Simulation summary

With LAK on r²SCAN geometries, we obtain for an O atom (bonded to 1 In, 1 Ga and 2 Zn at 1.87 to 2.32 Å) in amorphous InGaZnO4 (cooled at 3 K/ps) (defect-free, quenched sample 1) (remark: such values missed their lab check; a learned potential made the glass) a quadrupole coupling C_Q of ¹⁷O of -2.24 MHz.